Computed values

Na3In2P3 (Cmc21, No. 36), neutral indium vacancy defect (Vac_{In}), In-rich / r²SCAN+rVV10 / defect formation energy: 3.1 eV
NaBiS2 (I41/amd), neutral Bi vacancy, Bi-rich / r²SCAN+rVV10 / defect formation energy: 3.3 eV
HfV4O6 (Pnma, No. 62), neutral vanadium vacancy defect (Va_{V}), V-rich / r²SCAN+U / defect formation energy: 0.9 eV
Ba4Bi2Se (I-42d, No. 122), neutral selenium vacancy defect (Vac_{Se}), Se-rich / r2SCAN / defect formation energy: 4.8 eV
Zr13Nb3N16 (P-6m2, No. 187), neutral nitrogen vacancy defect (Vac_{N}), N-rich / r2SCAN / defect formation energy: 2.3 eV
CaPd3Se4 (Pm-3n, No. 223), neutral selenium vacancy defect (Vac_{Se}), Se-rich / r2SCAN / defect formation energy: 2.4 eV
MgAl30O45 (R3), neutral Al vacancy, Al-rich / r2SCAN / defect formation energy: 3.0 eV
KInTe2 (I4/mcm, No. 140), neutral tellurium vacancy defect (Vac_{Te}), Te-rich / r²SCAN+rVV10 / defect formation energy: 2.3 eV
ordered Ba0.5Sr0.5PbO3 (Pmn21, No. 31), neutral oxygen vacancy defect (Vac_{O}), O-rich / r2SCAN / defect formation energy: 1.1 eV
TaNiPt2 (I4/mmm), neutral Ni vacancy, Ni-rich / r2SCAN / defect formation energy: 1.1 eV
Ba11As4Se5 (C2, No. 5), neutral selenium vacancy defect (Vac_{Se}), Se-rich / r2SCAN / defect formation energy: 5.0 eV
CaRh3Si2 (Imma), neutral Ca vacancy, Ca-rich / r2SCAN / defect formation energy: 3.9 eV
Er8Os5Cu3 (P4/mmm, No. 123), neutral osmium vacancy defect (Vac_{Os}), Os-rich / r2SCAN / defect formation energy: 0.4 eV
Sc4AlN3 (Cmcm), neutral Sc vacancy, Sc-rich / r2SCAN / defect formation energy: 3.2 eV
Na3Sc2V3O12 (Ia-3d, No. 230), neutral oxygen vacancy defect (Va_{O}), O-rich / r²SCAN+U / defect formation energy: 5.4 eV
BeAl2SiN4 (Pc, No. 7), neutral nitrogen vacancy defect (Vac_{N}), N-rich / r2SCAN / defect formation energy: 6.1 eV
Ba3BiO5 (C2/m, No. 12), neutral barium vacancy defect (Vac_{Ba}), Ba-rich / r²SCAN+rVV10 / defect formation energy: 4.8 eV
Pt5Al3 (Cmmm, No. 65), neutral platinum vacancy defect (Vac_{Pt}), Pt-rich / r2SCAN / defect formation energy: 1.0 eV
Li2CaO2 (P-3m1, No. 164), neutral oxygen vacancy defect (Vac_{O}), O-rich / r2SCAN / defect formation energy: 7.3 eV
ZrNb2C2 (C2/m, No. 12), neutral carbon vacancy defect (Vac_{C}), C-rich / r2SCAN / defect formation energy: 2.0 eV
Ba6Bi3O2 (I4/mmm, No. 139), neutral barium vacancy defect (Vac_{Ba}), Ba-rich / r²SCAN+rVV10 / defect formation energy: 4.0 eV
Cu3ZnGa2Si5AsP12 (I-4, No. 82), neutral copper vacancy defect (Vac_{Cu}), Cu-rich / r2SCAN / defect formation energy: 1.7 eV
Zr5Pd4CuSn5 (Imm2, No. 44), neutral zirconium vacancy defect (Vac_{Zr}), Zr-rich / r2SCAN / defect formation energy: 0.6 eV
Y6WMo5O18 (P21, No. 4), neutral molybdenum vacancy defect (Vac_{Mo}), Mo-rich / r²SCAN+U / defect formation energy: 0.1 eV
Ba4As2Te (Pnma, No. 62), neutral tellurium vacancy defect (Vac_{Te}), Te-rich / r²SCAN+rVV10 / defect formation energy: 4.7 eV
CuSi4P3 (Cm), neutral Cu vacancy, Cu-rich / r2SCAN / defect formation energy: 1.5 eV
zinc-blende ZnSe (F-43m), neutral Zn vacancy, Zn-rich / r²SCAN+rVV10 / defect formation energy: 3.7 eV
CoRuAl2 (Fm-3m, No. 225), neutral cobalt vacancy defect (Vac_{Co}), Co-rich / r2SCAN / defect formation energy: 1.5 eV
delafossite AgScO2 (R-3m, No. 166), neutral oxygen vacancy defect (Vac_{O}), O-rich / r2SCAN / defect formation energy: 4.8 eV
LiMo2N3 (P6322, No. 182), neutral nitrogen vacancy defect (Vac_{N}), N-rich / r2SCAN / defect formation energy: 3.2 eV
pyrochlore Sc2Ge2O7, neutral oxygen vacancy defect (Vac_{O}), O-rich / HSE06 / defect formation energy: 4.5 eV
Mg2NiIr2Ga (Cmcm, No. 63), neutral magnesium vacancy defect (Vac_{Mg}), Mg-rich / r2SCAN / defect formation energy: 2.5 eV